Task: estimate the DFT (r2SCAN) result for a Ga atom (neighbours O at 1.84, 1.86, 2.09 and 2.16 Å; H at 1.66 Å; nearest metal In at 3.03 Å; 1.66 Å from the defect) at an O vacancy holding one H (charge +1; as H on metal; the missing O was bonded to 2 In and 1 Ga; nearest metals Ga at 1.9 Å, In at 2.3 Å, In at 2.6 Å, Zn at 2.8 Å and In at 3.1 Å) in amorphous InGaZnO4 cooled from the melt at 270 K/ps (remark: such values missed their lab check; a learned potential made the glass).
Answer: quadrupole coupling C_Q of ⁷¹Ga 21.2 MHz and field-gradient asymmetry η 0.45

Q: What does LAK on r2SCAN geometries give for a Ga atom (bonded to 4 O; 2.43 Å from the defect) at interstitial H (charge -1; as a hydroxyl; nearest metals Ga at 2.4 Å, Zn at 2.6 Å, In at 2.8 Å, In at 2.9 Å and Ga at 3.2 Å) in amorphous InGaZnO_x (In/Ga/Zn molar ratio 1/4/1) (remark: such values missed their lab check; a learned potential made the glass; metals trap two of the electrons, and in HSE06 such forms are almost never as stable as charge +1)?
A: The quadrupole coupling C_Q of ⁷¹Ga is 11.2 MHz.

Q: What does DFT (r2SCAN) give for a Ga atom (bonded to 4 O; 3.39 Å from the defect) at an O vacancy holding two H (charge 0; as two H on metals; the missing O was bonded to 2 In and 2 Zn; nearest metals Zn at 1.8 Å, In at 2.2 Å, In at 2.4 Å, Zn at 3.0 Å and Ga at 3.4 Å) in amorphous InGaZnO_x (In/Ga/Zn molar ratio 1/1/2) (remark: such values missed their lab check; a learned potential made the glass)?
A: The quadrupole coupling C_Q of ⁷¹Ga is -11.1 MHz and the field-gradient asymmetry η is 0.62.

Q: What does LAK on r2SCAN geometries give for a Ga atom (bonded to 6 O; 3.99 Å from the defect) at an O vacancy holding one H (charge -1; as H on metal; the missing O was bonded to 3 In and 1 Zn; nearest metals Zn at 1.9 Å, In at 2.2 Å, In at 2.2 Å, In at 2.8 Å and Zn at 3.5 Å) in amorphous InGaZnO_x (In/Ga/Zn molar ratio 2/1/1) (remark: such values missed their lab check; a learned potential made the glass; it may ionize in a larger cell; metals trap two of the electrons, and in HSE06 such forms are almost never as stable as charge +1; the sign means little, as η is near 1)?
A: The quadrupole coupling C_Q of ⁷¹Ga is 6.4 MHz.